Calculated properties

## Hg2Mg2S3Te in P4mm, no. 99
r²SCAN results
volumetric mass density: 6.141 g cm⁻³
⟨d_NN⟩: 2.594 Å
lattice parameter a: 3.778 Å
lattice constant c: 12.76 Å
average distance from the Mg site to its first coordination shell: 2.681 Å

## TlMgSbBr6 in P312, at 1 GPa
GGA-PBEsol results
V/N: 32.0 Å³/atom

## Nb5Ti2 in R-3m, no. 166
r²SCAN results
V/N: 17.7 Å³/atom

## AlCoNiTi in P4_2/mmc, no. 131
r²SCAN results
D(E) averaged from about 0.4 eV below to about 0.4 eV above E_F: 0.750 states/eV per atom

## NaBa2O6At in Fm-3m
HSE results
V/N: 15.3 Å³/atom

## Cu2LiY2 in P4/mbm, no. 127, at 2 gigapascals
r²SCAN+rVV10 results
V/N: 20.4 Å³/atom

## Se3SnTeZr in Pm, no. 6
r²SCAN+rVV10 results
D(E) averaged from about 0.2 eV below to about 0.2 eV above E_F: 0.164 states/eV per atom

## Sb4Sc5Se in I4/m, no. 87, +1.5% [100] uniaxial strain, lateral dimensions fixed
r²SCAN results
⟨d_NN⟩: 2.883 Å
minimum first-shell distance around Sc: 2.839 Å
maximum first-shell bond length around scandium: 2.972 Å

## BaPb3 in Pm-3m, no. 221
GW (G₀W₀@PBE) results
remark: doubtful
D(E) averaged from about 0.2 eV below to about 0.2 eV above E_F: 0.372 states/eV per atom
average v_F: 4.030 10⁵ m/s

## cobalt aluminide in P2_13, no. 198
MS2 results
remark: doubtful: it includes the strain energy of another functional's geometry
enthalpy of formation: -0.45 eV atom⁻¹
measured: CoAl (cubic, Pm-3m): formation enthalpy = -110.5 kJ/mol (298 K)

## C16H10O4S10 in P-1, no. 2, at 1 gigapascals
HSE06+D3(BJ) results
remark: doubtful: the cell isn't fully relaxed
calculated VBM–CBM gap: 1.34 eV

## SnGeO4 in Cm
LAK results
enthalpy of formation: -1.75 eV atom⁻¹

## Cu6NiZn in P4/mmm, no. 123, (001) plane strained biaxially by -0.75%
BLYP results
D(E) averaged from about 0.2 eV below to about 0.2 eV above E_F: 0.350 states/eV per atom

## Cs2F6KRh in Fm-3m, no. 225
optB88-vdW results
V/N: 18.5 Å³/atom

## Ga4ScTa2 in I4/mmm, no. 139, (001) plane strained biaxially by +0.75%
HSE results
D(E) averaged from about 0.2 eV below to about 0.2 eV above E_F: 0.292 states/eV per atom
energy difference ΔE with respect to the unstrained lattice: 1.759 meV/atom
mean in-plane stress (negative in compression): 2.184 GPa

## Ga5As2Sb3 in R3m
r²SCAN results
V/N: 26.4 Å³/atom

## Ba2S2Se2Si in P2_1/m, no. 11
HSE results
calculated minimum direct band gap: 3.522 eV

## TiNb3B4 in Pmm2
GGA-PBEsol results
remark: without LO-TO splitting
highest optical phonon frequency at Γ: 673 cm^-1

## C6H4F8N2O6 in P-1, +0.8% biaxial strain in the (100) plane
HISS results
calculated VBM–CBM gap: 7.33 eV

## AlGa4Ir in I4/mcm, no. 140, (001) plane strained biaxially by -1.2%
r²SCAN results
lattice parameter a: 6.359 Å
lattice constant c: 9.692 Å
volumetric mass density: 8.441 g cm⁻³
⟨d_NN⟩: 2.572 Å
minimum first-shell distance around Ir: 2.423 Å
maximum first-shell bond length around iridium: 2.646 Å

## Mg4Pd3Zn in R-3m
HSE results
D(E) averaged from about 0.2 eV below to about 0.2 eV above E_F: 0.287 states/eV per atom

## C27H20OS2 in P-1, no. 2
r²SCAN+D3(BJ) results
remark: doubtful
directionally averaged hole effective mass (harmonic mean): 4.901 m0

## TiAl3Cu12 in Fmm2, +1% uniaxial strain along [100], other dimensions held
r²SCAN results
⟨d_NN⟩: 2.536 Å
minimum first-shell distance around Cu: 2.507 Å
maximum first-shell bond length around copper: 2.666 Å

## Hf2O8TiV in Pmm2, no. 25
GGA-PBEsol results
D(E) averaged from about 0.4 eV below to about 0.4 eV above E_F: 0.248 states/eV per atom
DOS spin polarization near E_F: 83.38 %
largest local spin magnetic moment μ_spin: 0.918 μ_B

## CoRhRu in Pmm2, no. 25
GGA-PBEsol results
net magnetization: 0.51 Bohr magnetons per atom

## La3LuNi4Sn2 in Amm2, no. 38
r²SCAN results
D(E) averaged from about 0.2 eV below to about 0.2 eV above E_F: 0.646 states/eV per atom

## alpha-SrSiO3 in C2/c, +1.2% uniaxial strain along [010]
GGA-PBEsol results
energy difference ΔE with respect to the unstrained lattice: 0.437 meV/atom
tension-positive uniaxial stress: 0.959 GPa

## HfMg4Sc6Zr in I4/mmm, no. 139, (001) plane strained biaxially by -2%
r²SCAN results
D(E) averaged from about 0.4 eV below to about 0.4 eV above E_F: 1.018 states/eV per atom
mean in-plane stress (negative in compression): -1.147 GPa

## Sr2CuFeO3Se in P4/nmm
vdW-DF-C09 results
net magnetization: 0.54 Bohr magnetons per atom

## AlAs2Ga3PSb in P1, no. 1
PET-OMAD-S (machine-learned potential) results
V/N: 23.4 Å³/atom

## Hf4MoTi in Amm2, no. 38, at 8 gigapascals
OFR2 results
D(E) averaged from about 0.2 eV below to about 0.2 eV above E_F: 1.153 states/eV per atom

## LuRu in Pm-3m, on the lattice of ScRu
PET-OMat-S (machine-learned potential) results
K_0: 195 GPa